Within r2SCAN with HSE06 band edges, RbTmP4O12 in P2_1/c (remark: only lower bounds) is found to have a Fermi-level limit for hole doping measured upward from the top of the valence band of 0.59 eV and an n-type doping limit below the CBM of 2.93 eV.